First-principles data

- C2 In1 S1 Sc4 (P6̄m2), (112̄0) face, slab thickness = 5.0 Å: HISS work function 3.38 eV
- Bi1 Mg3 Y4 (R3̄m), (101̄0) face, slab thickness = 7.7 Å: WC work function 2.60 eV
- Au1 Cu2 (I4₁/amd), (001) face, slab thickness = 23.0 Å: v2-sregTM work function 4.76 eV
- Al4 Co1 Ni4 Ti1 (Cm), (010) face, slab thickness = 6.1 Å: HISS work function 4.83 eV
- Cu1 Pt2 (Cmcm), (100) face, slab thickness = 3.8 Å: r2SCAN+SOC work function 5.17 eV
- NbRh2Al3, (110) film, about 8 Å thick (on the ordered crystal's own axes), with Ag for the outermost Al: DFT-r2SCAN work function 4.65 eV
- Co1 Ni2 Ru1 (P6̄m2), (112̄0) face, slab thickness = 6.4 Å: HISS (remark: doubtful: the run may have ended in a false, metastable or unconverged electronic or spin state) work function 4.23 eV
- Ga2 Mg4 Sr1 (Cmmm), (100) face, slab thickness = 6.8 Å: DFT-HSE06 work function 3.51 eV
- Ca1 Cu2 In1 (Pmma), (001) face, slab thickness = 14.3 Å: MGGAC work function 3.62 eV
- Pt1 Pu2 (Pnma), (010) face, slab thickness = 8.2 Å: DFT (LDA) work function 3.07 eV
- In1 La1 Pd1 Pt1, (101̄0)-oriented slab, approx. thickness 8 Å, Y instead of the outermost La: DFT-HSE06 work function 3.78 eV
- trinickel phosphide (Cmcm), (001) face, slab thickness = 13.1 Å: HISS work function 4.22 eV